Calculated properties

MgO (Fm-3m), neutral O interstitial, 54-atom cell, Mg-rich; DFT (PBEsol); defect formation energy 8.21 eV